When a sheet of InS is calculated with PBE+SOC, the electron affinity is 4.10 eV. When ordered Sn0.5Ge0.5O2 in Cmmm, no. 65 ((001) biaxial strain, ε = -2%) is calculated with PBEsol, the E(ε) − E(0) is 9.906 meV atom⁻¹ and the mean biaxial stress (tension positive) is -7.186 GPa. We ran r2SCAN on LiNbCl6 in R-3 and found that its calculated bandgap energy is 2.41 eV. We ran PBEsol on a two-dimensional crystal of In2Ga2SSe3 (ε_biax = +0.75% in plane) and found that its E(ε) − E(0) is 0.747 meV atom⁻¹ and its average in-plane stress (tensile positive) is 0.584 N/m. We ran PBEsol on delta-niobium mononitride and found that its a-axis lattice constant is 4.378 Å, its density is 8.462 g/cm3 and its ⟨dNN⟩ is 2.189 Å. When it is measured, a = 4.393 Å (fcc, 298 K) and the density is 8.4 g/cm³ (NaCl type). We ran HSE06 on Hf2GeSiO8 in I-4m2, no. 119 (using the Hf2SnSiO8 cell parameters) and found that its calculated minimum direct energy gap is 6.090 eV. We ran PBEsol on GeSiN2O in Cc, no. 9 and found that its a-axis lattice constant is 9.145 Å, its b-axis length is 5.649 Å, its unit-cell parameter c is 4.992 Å, its density is 3.728 g/cm3, its ⟨dNN⟩ is 1.699 Å and its ∠(a, c) of the conventional cell is 90.73 deg. When Ba3SrTa2O9 in P-3m1, no. 164 ((0001) biaxial strain, ε = -3%) is calculated with MACE-MPA-0 (machine-learned potential), the E(ε) − E(0) is 17.87 meV atom⁻¹ and the mean biaxial stress (tension positive) is -6.272 GPa. When FeNiSi4 in R-3m, no. 166 is calculated with MACE-MPA-0 (machine-learned potential) (remark: without LO-TO splitting), the highest optical phonon frequency at Γ is 303 cm-1. When wurtzite aluminum antimonide (+2.4% biaxial (11-20) strain at constant perpendicular cell length) is calculated with PBE (remark: doubtful), the direction-averaged optical dielectric constant is 12.48 and the long-wavelength refractive index n∞ averaged over polarisation directions is 3.532. Measurements on unstrained AlSb (F-43m) find a refractive index of 3.445 (at 1100 nm, 300 K, transmission and reflectance). Measurements on unstrained AlSb (zincblende, F-43m) find an electronic permittivity of 10.24 (from refractive index). When a sheet of BN is calculated with HSEsol, the calculated minimum direct energy gap is 6.055 eV. We ran PBE+D3(BJ) on ordered W0.5Mo0.5Te2 in Pmn21, no. 31 and found that its a-axis lattice constant is 3.484 Å, its b-axis length is 6.295 Å, its unit-cell parameter c is 13.39 Å, its density is 8.934 g/cm3, its ⟨dNN⟩ is 2.737 Å and its shortest Mo–X distance (X in the first shell) is 2.713 Å.